{"compound": "cubic tungsten(VI) sulfide", "space_group": "Im-3", "method": "r2SCAN", "mean atomic volume [Å^3/atom]": 19}